First-principles data

Cr1 Nb1 Te5 [P2$_1$/m], (100) slab, 8.8 Å thick layer
functional: MS-B86bl
magnetic moment: 0.3 μB/atom

Fe1 Ni3 [P6$_3$/mmc], (0001) slab, 4.0 Å thick layer
functional: PBEsol
remark: doubtful
magnetic moment: 1.2 μB/atom

Ag1 Co1 Hf4 [P4/mmm], (110) slab, 8.9 Å thick layer
functional: HSE06
magnetic moment: 0.1 μB/atom

Co1 Cu1 Pt2, (110)-oriented slab, roughly 8 Å in thickness, outermost Co sites occupied by Rh
functional: LDA
magnetic moment: 0.5 μB/atom

copper(II) tantalate [P-1], (001) slab, 5.9 Å thick layer
functional: HSE06
remark: not the ground state
magnetic moment: 0.1 μB/atom

ScCrAs2 [R-3m], (11-20) surface, 3.8 Å film
functional: LDA+SOC
magnetic moment: 0.7 μB/atom

Se6 Ti2 V1 [C2/m], isolated sheet, 2-layer slab
functional: HSE06+D3(BJ)
magnetic moment: 0.2 μB/atom

Ni3 Pd1 [C2/m], (010) slab, 5.2 Å thick layer
functional: HSE06
remark: doubtful: the cells may be in different spin or electronic states, so their differences needn't come from the stated change
magnetic moment: 0.9 μB/atom

CoPtAl2 [P21]
functional: HSEsol
magnetic moment: 0.3 μB/atom

Cs1 S2 Sm1 [R-3m], (11-20) slab, 4.2 Å thick layer
functional: r²SCAN
magnetic moment: 1.2 μB/atom

Cr1 Pd8 [I4/mmm], (100) slab, 8.2 Å thick layer
functional: r²SCAN+rVV10
remark: not the ground state
magnetic moment: 0.3 μB/atom

As1 Cr6 N2 P1 [I-42m]
functional: TM
remark: doubtful: the cells may be in different spin or electronic states, so their differences needn't come from the stated change
magnetic moment: 0.4 μB/atom

Pt1 Sn1 U1 [P-62m]
functional: r²SCAN
magnetic moment: 1.0 μB/atom

Cr1 H6 K3 [Fm-3m], (110) slab, 11.9 Å thick layer
functional: HSE12s
magnetic moment: 0.3 μB/atom

MnAl [P4/mmm], (101) surface, 10.7 Å film
functional: r²SCAN
magnetic moment: 1.4 μB/atom

Cr4 N1 [Fdd2], (010) slab, 4.6 Å thick layer
functional: EV93
remark: doubtful
magnetic moment: 0.2 μB/atom

Co1 Fe2 Pt1 [I-4m2]
functional: PBEsol
magnetic moment: 1.8 μB/atom

Ti2ZrMoSe8 [C2/m]
functional: r²SCAN+rVV10
magnetic moment: 0.2 μB/atom

Pd3 Ti1 Zn2 [P4/mmm], (101) slab, 11.0 Å thick layer
functional: HSE06
magnetic moment: 0.2 μB/atom

Li3 Na3 Ni1 O6 Zn2 [P31m]
functional: PBEsol+SOC
magnetic moment: 0.1 μB/atom

CsUAuTe3 [Cmcm], (110) surface, 4.2 Å film
functional: PBEsol
magnetic moment: 0.3 μB/atom

Co4 Pt3 [I4/mmm], (100) slab, 6.6 Å thick layer
functional: PBEsol
magnetic moment: 1.2 μB/atom

cobalt dioxide [R-3m], isolated sheet, layer number N = 1
functional: PBEsol+SOC
magnetic moment: 0.3 μB/atom

Co3 Ni3 Pd1 [I4mm], (100) slab, 3.8 Å thick layer
functional: WC
magnetic moment: 1.2 μB/atom